| Formula | Space group | System | Method | Remark | Result |
|---|---|---|---|---|---|
| AuIn5Te8 | C2 | - | r2SCAN+rVV10 | - | square root of the a-axis mean-square displacement of Au at 298 K 0.204 Å; Au rms displacement from equilibrium along b, ⟨u_b²⟩^(1/2), at 298 K 0.177 Å; 298 K rms displacement ⟨u_c²⟩^(1/2) of gold atoms 0.189 Å; square root of the a-axis mean-square displacement of In at 298 K 0.136 Å; In rms displacement from equilibrium along b, ⟨u_b²⟩^(1/2), at 298 K 0.134 Å; 298 K rms displacement ⟨u_c²⟩^(1/2) of indium atoms 0.135 Å |
| Ba(OH)2·3H2O | Pnma | - | r2SCAN+rVV10 | - | average phonon frequency of the Ba atoms 96 cm⁻¹; average phonon frequency of the O atoms 357 cm⁻¹; average phonon frequency of the H atoms 1649 cm⁻¹ |
| Mg4Se3S | Pm-3m | hole-type charge carriers | r2SCAN + SOC | - | Seebeck coefficient at 300 K and a carrier concentration of 1e+18 cm⁻³ 566 uV/K; Seebeck coefficient at 300 K and a carrier concentration of 1e+19 cm⁻³ 370 uV/K; Seebeck coefficient at 300 K and a carrier concentration of 1e+20 cm⁻³ 188 uV/K; Seebeck coefficient at 300 K and a carrier concentration of 1e+21 cm⁻³ 71 uV/K |
| ZnGa4As4S | R3m | - | DFT-r2SCAN | - | maximum phonon frequency 360 cm⁻¹; frequency of the uppermost LO branch as q → 0 360 cm⁻¹; average phonon wavenumber 186 cm⁻¹; Debye temperature from the first moment of the phonon density of states 356 K; width of the widest forbidden frequency range between phonon bands 32 cm⁻¹; phonon zero-point energy EZP 34.5 meV per atom |
| ScInSe3 | Cmc21 | electrons | HSE06 + SOC | - | Seebeck coefficient at 600 K and a carrier concentration of 1e+18 cm⁻³ -606 uV/K; Seebeck coefficient at 600 K and a carrier concentration of 1e+19 cm⁻³ -408 uV/K; Seebeck coefficient at 600 K and a carrier concentration of 1e+20 cm⁻³ -211 uV/K; Seebeck coefficient at 600 K and a carrier concentration of 1e+21 cm⁻³ -48 uV/K |
| BaSbAsO6 | P312 | - | DFT-r2SCAN | - | 11 component of the elastic stiffness tensor in Voigt notation 236 GPa; 12 component of the elastic stiffness tensor in Voigt notation 104 GPa; 13 component of the elastic stiffness tensor in Voigt notation 53.8 GPa; 33 component of the elastic stiffness tensor in Voigt notation 132 GPa; 44 component of the elastic stiffness tensor in Voigt notation 37.6 GPa; 15 component of the elastic stiffness tensor in Voigt notation 18.2 GPa |
| K2P3 | Fmmm | - | r2SCAN and r2SCAN+rVV10 | - | maximum polar-mode LO frequency ωLO 505 cm⁻¹ |
| Ti3W2O12 | Pbcn | - | DFT-r2SCAN | - | high-frequency relative permittivity 4.55; ionic permittivity 21.4; refractive index n 2.13; optical anisotropy Δn 0.062; sub-gap reflectivity R 0.131; electronic polarizability volume 36.1 Å³ per formula unit |
| ZrRuIrGa | F-43m | - | DFT-r2SCAN | - | one-dimensional rms displacement of Zr atoms at 0 K 0.032 Å; one-dimensional rms displacement of Ru atoms at 0 K 0.032 Å; one-dimensional rms displacement of Ir atoms at 0 K 0.028 Å; one-dimensional rms displacement of Ga atoms at 0 K 0.039 Å |
| CuAl5Te8 | C2 | at T = 600 K | r2SCAN+rVV10 | - | phonon frequency below which 50% of the heat is carried 34 cm⁻¹; phonon frequency below which 90% of the heat is carried 75 cm⁻¹ |
| Y2ZnO4 | C2/m | n-type carriers | HSE06 + SOC | - | Seebeck coefficient at 900 K and a carrier concentration of 1e+18 cm⁻³ -560 uV/K; Seebeck coefficient at 900 K and a carrier concentration of 1e+19 cm⁻³ -363 uV/K; Seebeck coefficient at 900 K and a carrier concentration of 1e+20 cm⁻³ -177 uV/K |
| Mn3FeS4 | P-43m | - | DFT-r2SCAN | has imaginary modes; without LO-TO splitting | highest Γ-point phonon frequency 323 cm⁻¹ |